{"compound": "bare W(110) slab", "system": "reaction Hf(NMe2)4 → Hf(NMe2)3* + NMe2* (Hf(NMe2)4 = tetrakis(dimethylamido)hafnium) at a full inhibitor layer of butyltrihydroxysilane (bound by Si(nBu)(OH)3 → SiC4H11O3* + ½ H2; 5.4 per nm²), supercell area of 1.48 nm²", "method": "r²SCAN+rVV10", "remark": "not checked against measurements; a surface atom is drawn up, over an unknown barrier; from a constrained structure, not a true saddle; its electronic state is in doubt", "transition-state level, with the zero of energy at the separated reactants [eV]": 12.24, "surface reaction barrier starting from the adsorbed state [eV]": 12.82, "inhibitor-induced shift in transition-state energy (inhibited minus uninhibited surface, each at its best site) [eV]": 15.83}
{"compound": "amorphous-like RuO2 layer on Ru(0001) with 3.8 surface OH per nm² (modelling Ru's native oxide)", "system": "reaction O-H* + Hf(NMe2)4 → O-Hf(NMe2)3* + HNMe2 (Hf(NMe2)4 = tetrakis(dimethylamido)hafnium) at a full inhibitor layer of 3-hexyne (bound by hexyne → C6H10*; 0.6 per nm²), supercell area of 1.57 nm²", "method": "optB88-vdW//r²SCAN+rVV10", "remark": "not checked against measurements; an unconfirmed saddle; its electronic state is in doubt; one patch of a glass that a learned potential made", "transition-state level, with the zero of energy at the separated reactants [eV]": -2.43, "surface reaction barrier starting from the adsorbed state [eV]": 0.60, "inhibitor-induced shift in transition-state energy (inhibited minus uninhibited surface, each at its best site) [eV]": 0.79}
{"compound": "bare Ru(0001) slab", "system": "reaction C4H11OSi* + H2 → SiMe3(OMe) + H* at a full inhibitor layer of methoxytrimethylsilane (bound by SiMe3(OMe) → SiC4H11O* + ½ H2; 2.5 per nm²), supercell area of 1.57 nm²", "method": "optB88-vdW//r²SCAN+rVV10", "remark": "r2SCAN+rVV10 missed its lab check on layers' densities and losses; a barrierless path may exist; a higher saddle may lie on the way; some of the layer's molecules broke further as it was packed", "transition-state level, with the zero of energy at the separated reactants [eV]": 0.28, "largest Ea from a path minimum [eV]": 1.00}
{"compound": "amorphous SiO2 with 4.1 OH per nm²", "system": "reaction [C7H5O2]* + MoO2Cl2 → Cl* + [C7H5O2]MoO2Cl at a full inhibitor layer of benzoic acid (bound by PhCOOH + OH* → C7H5O2* + H2O; 3.4 per nm²), less one molecule per cell,, 1.45 nm² cell", "method": "HSE06-D3(BJ)//r²SCAN+rVV10", "remark": "not checked against measurements; a higher saddle may lie on the way; from a constrained structure, not a true saddle; one patch of a glass that a learned potential made; the slab has a lower form", "transition-state level, with the zero of energy at the separated reactants [eV]": 0.34, "surface reaction barrier starting from the adsorbed state [eV]": 1.41}
{"compound": "bare Cu(111)", "system": "reaction [C4H7O2]* + HfCp(NMe2)3 → NMe2* + [C4H7O2]Hf(C5H5)(NMe2)2* (HfCp(NMe2)3 = (cyclopentadienyl)tris(dimethylamido)hafnium) at a full inhibitor layer of butanoic acid (bound by nPrCOOH → C4H7O2* + ½ H2; 6.1 per nm²), 1.48 nm² cell", "method": "optB88-vdW//r²SCAN+rVV10", "remark": "not checked against measurements; a surface atom is drawn up, over an unknown barrier; from a constrained structure, not a true saddle", "transition-state level, with the zero of energy at the separated reactants [eV]": 4.95, "surface reaction barrier starting from the adsorbed state [eV]": 5.70}
{"compound": "bare TiN(100)", "system": "reaction RuO4 → RuO3* + O* at a full inhibitor layer of methanesulfonic acid (bound by MeSO3H → CH3SO3* + ½ H2; 5.6 per nm²), 1.78 nm² cell", "method": "rev-vdW-DF2//r²SCAN+rVV10", "remark": "not checked against measurements; from a constrained structure, not a true saddle; its electronic state is in doubt", "transition-state level, with the zero of energy at the separated reactants [eV]": 3.89, "inhibitor-induced shift in transition-state energy (inhibited minus uninhibited surface, each at its best site) [eV]": 9.50}
{"compound": "HfO2 (amorphous, bare surface)", "system": "reaction Mo(PhEt)2 → Mo(PhEt)* + PhEt (Mo(PhEt)2 = bis(ethylbenzene)molybdenum), supercell area of 1.19 nm²", "method": "ωB97M-V//r²SCAN+rVV10", "remark": "r2SCAN+rVV10 missed its lab check on barriers; a higher saddle may lie on the way; a lower path may exist; an unconfirmed saddle; one patch of a glass that a learned potential made", "transition-state level, with the zero of energy at the separated reactants [eV]": 0.27}
{"compound": "bare Mo(110) slab", "system": "reaction MoCl5 → MoCl4* + Cl* at a full inhibitor layer of benzenethiol (bound by PhSH → C6H5S* + ½ H2; 2.0 per nm²), less one molecule per cell,, supercell area of 1.54 nm²", "method": "r²SCAN+rVV10", "remark": "not checked against measurements", "transition-state level, with the zero of energy at the separated reactants [eV]": -6.95, "surface reaction barrier starting from the adsorbed state [eV]": 0.08, "reaction energy from the separated reactants to the adsorbed products [eV]": -7.10}